Task: estimate the PBEsol result for the band of the O-H stretch of OH bonded to Si (2 modes per cell) at the reacting site before the step O-H* + HfCp(NMe2)3 → O-Hf(C5H5)(NMe2)2* + HNMe2 on α-cristobalite SiO$_2$(101) slab bearing 4.9 single silanols (≡Si-OH) per square nanometer of surface (cell covering 1.6 square nanometres).
Answer: d$_{avg}$ of the bonds involved in the stretching mode 0.979 Å